Simulation summary

BaCuH$_{4}$K (P2$_{1}$/m, #11) was studied in DFT (r2SCAN), where its mean Bader basin volume (K) equals 25.4 Å³, its mean Bader basin volume (Ba) equals 28.1 Å³, its mean Bader basin volume (Cu) equals 17.8 Å³ and its mean Bader basin volume (H) equals 13.9 Å³.